elementary step H$_2$* → 2H* on Mo(321) in the presence of 5.4 SiCl* per nm², supercell area of 1.11 nm²; harmonic transition-state theory on rev-vdW-DF2 (remark: this method missed its lab check on clean surfaces' barriers; the layer is metastable); log10 of the reactive sticking coefficient at 300 °C, neglecting site blocking by the layer -0.1
reaction Ru(cymene)(tmm)* → Ru(cyclo[C(C(CH3)2)CHCHC(CH3)CHCH])(tmm)* + H* on Ru(0001) precovered with 5.0 H per nm², 1.59 nm² cell, cymene: p-cymene, tmm: trimethylenemethane; harmonic transition-state theory on r2SCAN+rVV10//rev-vdW-DF2 (remark: the same calculation in rev-vdW-DF2 missed its lab check on clean surfaces' barriers; the search may have missed a lower arrangement of the layer; any barrier to entering the layer is left out; may be too fast, as any rise to the separated fragments isn't counted); log10 of the reactive sticking coefficient at 300 °C, neglecting site blocking by the layer 0.0